We ran r2SCAN + spin-orbit coupling on YScW2N6 (C2/c) and found that its electronic band gap at the r2SCAN+SOC level is 2.26 eV. We ran r2SCAN + spin-orbit coupling on ZnNa2H4 (Pnma) and found that its electronic band gap at the r2SCAN+SOC level is 4.06 eV. When RbCsTe5 (Cm) is calculated with r2SCAN + spin-orbit coupling, the electronic band gap at the r2SCAN+SOC level is 0.54 eV. When KCON5 (P2_1/c) is calculated with r2SCAN + spin-orbit coupling, the electronic band gap at the r2SCAN+SOC level is 1.72 eV.